First-principles data

compound, symmetry, case, theory, remark, result
NbTiSe4, Cmmm, -, GFN1-xTB (tight binding), -, density of states within about 0.2 eV of the Fermi level 1.443 states/eV per atom
silver aluminium selenide, R3m, -, DFT (r2SCAN), -, density of states within about 0.2 eV of the Fermi level 0.087 states/eV per atom
Ru4Ni5, I4/mmm, in the Ru4Ir5 lattice, DFT (r2SCAN), -, mean distance to the nearest neighbour 2.652 Å; mean distance from the Ni site to its 12 nearest neighbours 2.708 Å
NiPt, Pmma, pressure: 3 GPa, DFT (PBEsol), -, volume 12.7 Å³/atom
Al4SiGeS10, P1, -, DFT (r2SCAN), -, volume 24.1 Å³/atom
C6H6IP, P21/m, "-2.4% uniaxial strain along [010], other dimensions held", r2SCAN+D3(BJ), -, "hole mass (harmonic mean over directions) 2.878 m_e; energy relative to the unstrained cell 0.370 meV/atom; uniaxial stress, positive in tension -0.415 GPa"
SnWO5, C2, "ε = +3% along [010], all other strain components zero", DFT (r2SCAN), -, "hole mass (harmonic mean over directions) 3.268 m_e; uniaxial stress, positive in tension 5.983 GPa"
Sn4Ge2Se3Te3, P2/m, pressure: 1 GPa, DFT (r2SCAN), -, lattice constant a 7.335 Å; lattice constant b 4.256 Å; lattice constant c 10.49 Å; density 6.283 g/cm³; mean distance to the nearest neighbour 2.957 Å; shortest distance from Te to its first shell of neighbours 2.964 Å
PaRu2In, Fm-3m, "(001)-plane biaxial strain: +1.6%, cell clamped out of plane", PET-MAD-S 1.6 (machine-learned potential), without LO-TO splitting, top optical phonon 157 cm-1
calcium orthovanadate, C2/m, -, hybrid DFT (HSE06), -, volume 13.1 Å³/atom
CuGe4Se3Te2, I4mm, at 2 GPa, optB88-vdW, -, density of states within about 0.2 eV of the Fermi level 0.461 states/eV per atom
Sc4In3N7, I4/mmm, -0.5% biaxial strain in the (001) plane, PET-MAD-S 1.6 (machine-learned potential), -, volume 11.8 Å³/atom
MgO, Pm-3m, at 4 GPa, WC, -, mean electron mass 0.28 m_e
C16Cl8N2, P-1, -, HSE06+D3(BJ), -, calculated smallest direct gap 1.869 eV
weberite-type La3NbO7, Pnma, -, evGW0@r2SCAN, -, calculated smallest direct gap 5.093 eV
Pb5Se4Te, P3m1, -, SevenNet-l3i5 (machine-learned potential), -, lowest optical phonon at the zone centre (negative if imaginary) -32.26 cm⁻¹
Al2TeSe, P-3m1, -, HSE12s, -, calculated smallest direct gap 2.210 eV
Fe3CoNi12, P4/mmm, -, vdW-DF2, -, net moment 1.07 μB/atom
Mg2Cd5Te7, R3m, +0.75% (0001) biaxial strain, PET-MAD-S 1.6 (machine-learned potential), -, "energy relative to the unstrained cell 0.710 meV/atom; mean in-plane stress, positive in tension 0.433 GPa"
Nb5Mn4Cu, P4/mmm, -, SOGGA, -, density of states within about 0.2 eV of the Fermi level 0.478 states/eV per atom
MgLi2SiSe4, I-42m, -, PET-OMAD-S (machine-learned potential), -, shear modulus (Hill average) 14.68 GPa; Young's modulus (Hill average) 38.90 GPa; elastic constant C11 55.26 GPa; elastic constant C12 35.56 GPa; elastic constant C13 27.63 GPa; elastic constant C33 45.71 GPa
BaLu2O4, Fd-3m, -, hybrid DFT (HSE06), -, calculated band gap 4.44 eV
Sc3InO, Pm-3m, -, DFT (PBEsol), -, Poisson's ratio (Hill average) 0.234; longitudinal speed of sound in a polycrystal 6.228 km/s; transverse speed of sound in a polycrystal 3.668 km/s; elastic Debye temperature 470.7 K
LuSb2O4Cl, P4/mmm, -, DFT (r2SCAN), -, calculated smallest direct gap 1.820 eV